Computed values

Ca3GaO (Pm-3m), indium atom occupying a gallium lattice site, 1 in 8
functional: LDA
DOS within ~0.4 eV of E_F: 0.575 states/eV per atom

Pt2Sn (I4/mmm), nickel atom occupying a platinum lattice site, 1 in 16
functional: r²SCAN
DOS within ~0.4 eV of E_F: 0.356 states/eV per atom

NiSi2 (Fm-3m)
functional: r²SCAN
DOS within ~0.4 eV of E_F: 0.277 states/eV per atom

ScFeAl5 (P4/mmm), neutral aluminum vacancy (11-fold site), 28-atom cell
functional: GGA-PBEsol
remark: doubtful: the average over energy may be far from the value at the Fermi level itself, and can even change the other way
DOS within ~0.4 eV of E_F: 0.495 states/eV per atom

CaV3Sb4 (Fmmm), tungsten atom occupying a vanadium lattice site (site 1 of 2), 1 in 12
functional: WC
DOS within ~0.4 eV of E_F: 0.816 states/eV per atom

Cr2Pd9Sb (P4/mmm), neutral palladium vacancy (site 2 of 4), 24-atom cell
functional: HSE
DOS within ~0.4 eV of E_F: 0.463 states/eV per atom
DOS spin polarization near E_F: 23.58 %
net magnetic moment of the simulation cell (spin only): 14.29 μB
largest on-site spin moment: 3.676 μB

hexagonal Sb2Te (P-3m1), silver atom occupying an antimony lattice site (site 3 of 3), 4.17% Ag
functional: r²SCAN+rVV10
DOS within ~0.4 eV of E_F: 0.246 states/eV per atom

Sc8As4SbPSe2 (C2/m)
functional: GGA-PBEsol
DOS within ~0.4 eV of E_F: 0.300 states/eV per atom
ΔE_mix vs. P2/m Sc4As2PSe and P2/m Sc4As2SbSe: 9.950 meV atom⁻¹

Fe7Co (P4/mmm)
functional: vdW-DF2
DOS within ~0.4 eV of E_F: 0.953 states/eV per atom
DOS spin polarization near E_F: 13.19 %
largest on-site spin moment: 2.452 μB

ZrCu7Al5 (Cm), neutral Al vacancy (next to 4 Al, 6 Cu and 2 Zr), 26-atom cell
functional: r²SCAN
DOS within ~0.4 eV of E_F: 0.383 states/eV per atom

Hf4Zr2GaSb2 (Amm2)
functional: HISS
DOS within ~0.4 eV of E_F: 0.277 states/eV per atom
ΔE_mix vs. P-62m Hf6GaSb2 and P-62m Zr6GaSb2: -29.66 meV atom⁻¹

PtBi2Se (R-3m), Te substituting for Se, 1 in 7
functional: r²SCAN
DOS within ~0.4 eV of E_F: 0.470 states/eV per atom

B8 AlAs, silicon atom occupying an arsenic lattice site, 1 in 36
functional: rVV10
DOS within ~0.4 eV of E_F: 0.259 states/eV per atom

SrPt2As2(010) surface (P2_1/c), 4.5 Å film
functional: GGA-PBEsol
DOS within ~0.4 eV of E_F: 0.451 states/eV per atom

MoSi2-type Ti2Pd (I4/mmm), aluminum atom occupying a titanium lattice site, 1 in 18
functional: r²SCAN
DOS within ~0.4 eV of E_F: 0.732 states/eV per atom

Y2Co3AlGe4 (P-4m2)
functional: HSE
DOS within ~0.4 eV of E_F: 0.321 states/eV per atom
DOS spin polarization near E_F: -7.04 %
largest on-site spin moment: 1.694 μB

Ba3YNb2O9 (P-3m1), neutral barium vacancy (site 1 of 2), 30-atom cell
functional: GGA-PBEsol
DOS within ~0.4 eV of E_F: 0.000 states/eV per atom

SrPdAuGa2 (Cmme), neutral antisite gold on the gallium sublattice (4-fold site), 30-atom cell
functional: rev-vdW-DF2
DOS within ~0.4 eV of E_F: 0.494 states/eV per atom

PtIn2 (Fm-3m), tin atom occupying a platinum lattice site, 12.5% Sn
functional: r²SCAN
DOS within ~0.4 eV of E_F: 0.353 states/eV per atom

Ag5Cu4 (P31m), cadmium atom occupying a silver lattice site (next to 8 Ag and 4 Cu), 6.67% Cd
functional: r²SCAN
remark: doubtful
DOS within ~0.4 eV of E_F: 0.311 states/eV per atom

Ta11Nb (C2/m), neutral tantalum vacancy (site 3 of 5), 36-atom cell
functional: r²SCAN+SOC
DOS within ~0.4 eV of E_F: 1.258 states/eV per atom

Hf6B3N2 (C2/m)
functional: r²SCAN
DOS within ~0.4 eV of E_F: 0.319 states/eV per atom

Nb14RuPt (Cmmm), neutral H interstitial, 32-atom cell
functional: r²SCAN+SOC
DOS within ~0.4 eV of E_F: 0.849 states/eV per atom

TiTaFeCo (F-43m), neutral antisite tantalum on the iron sublattice, 32-atom cell
functional: r²SCAN
DOS within ~0.4 eV of E_F: 0.621 states/eV per atom
DOS spin polarization near E_F: 55.21 %
largest on-site spin moment: 1.396 μB